Computed values

[r2SCAN meta-GGA] MoCo2Ti (space group No. 119), under an applied pressure of 10 GPa: density = 8.864 g/cm³, mean distance to the nearest neighbour = 2.511 Å, shortest distance from Mo to another atom = 2.511 Å
[rVV10] C16H4Cl4N4 (space group No. 2) (remark: doubtful): mean electron effective mass = 4.06 electron masses
[SevenNet-0 (machine-learned potential)] tetragonal Cr2B, +2% [001] uniaxial strain, lateral dimensions fixed: energy relative to the unstrained cell = 4.544 meV/atom, uniaxial stress, positive in tension = 7.473 GPa
[DFT (PBEsol)] Ti10Mn8FeMo (space group No. 139): theoretical band gap = 0.0 eV
[HSE06 hybrid DFT] ScZrNO2 (space group No. 24), under an applied pressure of 8 GPa: volume = 12 Å³ per atom
[HSEsol] WRu6Ti5 (space group Cmmm): density of states within about 0.4 eV of the Fermi level = 0.348 states/eV per atom
[r2SCAN meta-GGA] Ti8C2N3 (space group C2/m), at 3 GPa: density of states within about 0.4 eV of the Fermi level = 0.498 states/eV per atom
[DFT (PBEsol)] Li2HPS4 (space group No. 1), -3% uniaxial strain parallel to [100]: energy relative to the unstrained cell = 0.528 meV/atom, uniaxial stress, positive in tension = -0.394 GPa
[r²SCAN+D3(BJ)] Sr3Al (space group P4/mmm): theoretical band gap = 0.0 eV
[PET-OMat-S (machine-learned potential)] Mg2PdAl (space group No. 194): bulk modulus = 76 GPa
[r2SCAN meta-GGA] Ti5Co4Ag (space group No. 123) (remark: doubtful): net magnetic moment = 0.5 μB per atom
[optB86b-vdW] NbCo2Cu (space group No. 139), with the lattice vectors of MoCo2Cu: density of states within about 0.2 eV of the Fermi level = 0.921 states/eV per atom, mean Fermi velocity = 2.795 10⁵ m/s, largest spin moment on one atom = 0.000 μB